{"compound": "a-In–Ga–Zn–O with cation ratio In:Ga:Zn = 3:2:1", "system": "Ga atom (bonded to 5 O; 3.13 Å from the defect) at an O vacancy holding one H (charge +1; as H on metal; the missing O was bonded to 1 In, 1 Ga and 1 Zn; nearest metals Ga at 1.8 Å, Zn at 1.9 Å, In at 2.3 Å, Ga at 3.2 Å and Ga at 3.5 Å)", "method": "r2SCAN", "remark": "not checked against measurements; a learned potential made the glass; without the cell's charged background, about 0.2 eV higher per unit of positive charge; with the core hole its sign may differ", "Ga 1s binding energy shift without final-state effects, relative to the Ga average in the defect-free film [eV]": 0.06, "initial-state contribution to the Ga 1s binding energy shift, referenced to the same atom with no defect present [eV]": -0.01}
{"compound": "a-InGaO (In:Ga = 1:5)", "system": "Ga atom (bonded to 5 O; 3.97 Å from the defect) at an O vacancy with one H 3.2 Å away (charge -1; as H on metal; the missing O was bonded to 3 Ga; the metals nearest to the vacant site are Ga at 1.6 Å, In at 1.8 Å, Ga at 2.1 Å, Ga at 3.1 Å and Ga at 3.4 Å)", "method": "r2SCAN", "remark": "not checked against measurements; a learned potential made the glass; metals trap two of the electrons, and in HSE06 such forms are almost never as stable as charge +1; without the cell's charged background, about 0.2 eV higher per unit of positive charge; with the core hole its sign may differ", "Ga 1s binding energy shift without final-state effects, relative to the Ga average in the defect-free film [eV]": 0.08, "initial-state contribution to the Ga 1s binding energy shift, referenced to the same atom with no defect present [eV]": -0.18}
{"compound": "a-GaZnO (Ga:Zn = 5:1)", "system": "Ga atom (with a share of the trapped electrons; neighbours O at 1.87, 1.88 and 1.91 Å; nearest metal Ga at 2.43 Å; 2.99 Å from the defect) at interstitial H (charge -1; as a hydroxyl; nearest metals Ga at 2.4 Å, Ga at 2.5 Å, Ga at 2.8 Å, Ga at 3.0 Å and Ga at 3.2 Å)", "method": "r2SCAN", "remark": "not checked against measurements; a learned potential made the glass; metals trap two of the electrons; includes a lasting rearrangement of the glass; without the cell's charged background, about 0.2 eV higher per unit of positive charge; with the core hole its sign may differ", "Ga 1s binding energy shift without final-state effects, relative to the Ga average in the defect-free film [eV]": -0.72, "initial-state contribution to the Ga 1s binding energy shift, referenced to the same atom with no defect present [eV]": -0.13}
{"compound": "a-GaZnO (Ga:Zn = 1:1)", "system": "Ga atom (bonded to 4 O; 3.85 Å from the defect) (the higher in shift of 2 such) at an O vacancy (charge +2; the missing O was bonded to 1 Ga and 3 Zn; nearest metals Ga at 2.1 Å, Zn at 2.7 Å, Zn at 2.8 Å, Zn at 2.9 Å and Ga at 3.2 Å)", "method": "r2SCAN", "remark": "not checked against measurements; a learned potential made the glass; includes a lasting rearrangement of the glass; without the cell's charged background, about 0.2 eV higher per unit of positive charge; with the core hole its sign may differ", "Ga 1s binding energy shift without final-state effects, relative to the Ga average in the defect-free film [eV]": 0.25, "initial-state contribution to the Ga 1s binding energy shift, referenced to the same atom with no defect present [eV]": 0.25}
{"compound": "amorphous Ga-Zn oxide (Ga:Zn = 2:1)", "system": "Ga atom (bonded to 4 O; 3.59 Å from the defect) at interstitial H (charge -1; as H on metal; nearest metals Zn at 1.7 Å, Zn at 1.7 Å, Ga at 2.5 Å, Ga at 3.1 Å and Ga at 3.3 Å)", "method": "r2SCAN", "remark": "not checked against measurements; a learned potential made the glass; usually not the lowest form at this charge; includes a lasting rearrangement of the glass; without the cell's charged background, about 0.2 eV higher per unit of positive charge; with the core hole its sign may differ", "Ga 1s binding energy shift without final-state effects, relative to the Ga average in the defect-free film [eV]": -0.17, "initial-state contribution to the Ga 1s binding energy shift, referenced to the same atom with no defect present [eV]": 0.03}
{"compound": "a-InGaO (In:Ga = 1:2)", "system": "Ga atom (bonded to 4 O; 2.38 Å from the defect) at interstitial H (charge +1; as a hydroxyl; nearest metals Ga at 2.4 Å, Ga at 2.5 Å, In at 2.6 Å, Ga at 2.9 Å and In at 3.3 Å)", "method": "r2SCAN", "remark": "not checked against measurements; a learned potential made the glass; includes a lasting rearrangement of the glass; without the cell's charged background, about 0.2 eV higher per unit of positive charge; with the core hole its sign may differ", "Ga 1s binding energy shift without final-state effects, relative to the Ga average in the defect-free film [eV]": 0.02, "initial-state contribution to the Ga 1s binding energy shift, referenced to the same atom with no defect present [eV]": 0.01}
{"compound": "amorphous Ga2O3", "system": "Ga atom (bonded to 4 O; 3.56 Å from the defect) at interstitial H (charge -1; as a hydroxyl; nearest metals Ga at 2.4 Å, Ga at 2.6 Å, Ga at 2.6 Å, Ga at 2.7 Å and Ga at 2.8 Å)", "method": "r2SCAN", "remark": "not checked against measurements; a learned potential made the glass; metals trap two of the electrons; includes a lasting rearrangement of the glass; without the cell's charged background, about 0.2 eV higher per unit of positive charge; with the core hole its sign may differ", "Ga 1s binding energy shift without final-state effects, relative to the Ga average in the defect-free film [eV]": -0.12, "initial-state contribution to the Ga 1s binding energy shift, referenced to the same atom with no defect present [eV]": -0.12}